InGa2AsSb2 [P3m1], neutral As-on-Sb antisite (next to 4 Ga), relative to the pure elements, supercell of 24 atoms; SevenNet-l3i5 (machine-learned potential); defect formation energy: -0.2 eV
VP4 (vanadium tetraphosphide) [C2/m], (001) surface plane, film thickness 14.6 Å; DFT-PBEsol; density of states N(E) averaged over approximately E_F ± 0.2 eV: 0.399 states/eV per atom
YMnFeGe2, thin (100)-oriented layer, about 8 Å thick, with chromium in place of the outermost manganese; DFT-HSE06 (remark: doubtful); workfunction: 4.1 eV
FePt2Ni [P4/mmm], substitutional W impurity at the Ni site, 1/8 substitution; SOGGA; density of states N(E) averaged over approximately E_F ± 0.4 eV: 0.977 states/eV per atom; spin polarization near the Fermi level: -53.99 %; M_tot per cell: 34.61 μB; highest spin moment of any atom: 3.139 μB
CdHg2Zn2Te5 [Cm], neutral Te vacancy (site 4 of 5), 30 atoms/cell; DFT-r2SCAN; calculated largest spacing between adjacent energy levels near the Fermi level: 0.408 eV; calculated energy gap between occupied and unoccupied states: 0.408 eV
HfZr2Se2Te4 [Cm], 2D slab, thickness 1 layer; r²SCAN+D3(BJ); average nearest-neighbor distance ⟨d_NN⟩: 2.769 angstrom; thickness between the outermost atoms: 3.627 angstrom; unit-cell parameter a: 3.927 angstrom; lattice parameter b: 20.38 angstrom
Ba3Au4Al4 [I-42m], neutral Al interstitial, relative to the pure elements, supercell of 33 atoms; DFT-r2SCAN; defect formation energy: 1.3 eV
HfTaSe [P4/nmm], substitutional W impurity at the Ta site, 1/8 substitution; MS-B86bl; density of states N(E) averaged over approximately E_F ± 0.4 eV: 0.507 states/eV per atom
Li4Fe3CoO8 [C2/m]; DFT-PBEsol; density of states N(E) averaged over approximately E_F ± 0.4 eV: 0.392 states/eV per atom; spin polarization near the Fermi level: -55.68 %; highest spin moment of any atom: 3.451 μB
BaHOCl [Pnma], (010) surface plane, film thickness 7.1 Å; HSE12; ionisation energy: 6.6 eV
Ba2SrIn [P4mm], substitutional Cs impurity at the Ba site (12-fold site), 1/16 substitution; DFT-r2SCAN; density of states N(E) averaged over approximately E_F ± 0.4 eV: 1.111 states/eV per atom
Y2PTe [R-3m], (11-20) surface, 6.1 Å film; DFT (LDA) (remark: doubtful); density of states N(E) averaged over approximately E_F ± 0.2 eV: 0.485 states/eV per atom